Calculated properties

Q: What does rVV10 give for Lu_Ta (14-fold site) in Ta2Se (space group P4/nmm, No. 129) (substitution level 1/16)?
A: The density of states within about 0.4 eV of the Fermi level is 0.581 states/eV per atom.

Q: What does r2SCAN+rVV10 give for ordered CdAl0.75Ga0.25AsS (space group R3m, No. 160)?
A: The calculated band gap is 1.49 eV.

Task: estimate the rSCAN result for Sc3InSi4O14 (space group R-3m, No. 166).
Answer: volume 9.2 Å³/atom

Q: What does PBEsol give for In4GaAs3N2 (space group C2/m, No. 12)?
A: The density of states within about 0.4 eV of the Fermi level is 0.354 states/eV per atom.

Task: estimate the PET-OMat-S (machine-learned potential) result for AgSn2Sb (space group R-3m, No. 166).
Answer: bulk modulus 44 GPa

Task: estimate the r²SCAN result for the Co3NiCu3(010) surface (space group Imm2, No. 44) (7.0 Å slab).
Answer: surface energy 2.16 J/m2

Task: estimate the HISS result for the Cd2HgTe3(100) surface (space group Pmn2_1, No. 31) (4.6 Å slab).
Answer: calculated band gap 2.69 eV

Q: What does AM05 give for Mn_W in WAl3 (space group Pmm2, No. 25) (substitution level 1/8)?
A: The density of states within about 0.4 eV of the Fermi level is 0.367 states/eV per atom, the spin polarisation near the Fermi level is -4.17 %, the net spin moment of the cell is 2.24 μB and the largest spin moment on one atom is 2.269 μB.

Q: What does PET-OMat-S (machine-learned potential) give for NbSi2C3 (space group Imm2, No. 44)?
A: The formation energy is 0.09 eV/atom.

Task: estimate the r²SCAN result for Cd_Mn in MoMnFeAl (space group F-43m, No. 216) (substitution level 1/8).
Answer: density of states within about 0.4 eV of the Fermi level 0.358 states/eV per atom

Task: estimate the r²SCAN result for Sc_Y^0 (site 4 of 4) in ordered Y3Sc0.5Al0.5N4 (space group P2/m, No. 10) (32 atoms per supercell, pure elements as reference).
Answer: formation energy -0.15 eV

Q: What does SCAN+rVV10 give for V_Se^0 in ordered PbS0.75Se0.25 (space group P2/m, No. 10) (32 atoms per supercell, pure elements as reference) (remark: doubtful: it includes the strain energy of another functional's geometry)?
A: The formation energy is 2.20 eV.

Q: What does r2SCAN+D3(BJ) give for Sn_Te in 1T-NbTe2 (x_Sn = 25%)?
A: The lattice constant a is 3.559 Å, the lattice constant c is 6.859 Å, the mean distance from the doped site to its 3 nearest neighbours is 2.904 Å and the change in volume per atom is -6.888 %.

Q: What does PBEsol give for Cr substituting for V in B2 VRu (space group Pm-3m) (12.5% Cr)?
A: The lattice constant a is 2.970 Å, the mean distance from the doped site to its 8 nearest neighbours is 2.587 Å and the change in volume per atom is -0.043 %.

Q: What does optB88-vdW give for Li3AgF4 (space group Pm-3m, No. 221) (remark: doubtful)?
A: The hole mass (harmonic mean over directions) is 1.076 m_e.

Q: What does HSE06 give for the NiTaO4(110) surface (space group I4_1md, No. 109) (9.3 Å slab)?
A: The net magnetic moment is 0.17 μB/atom.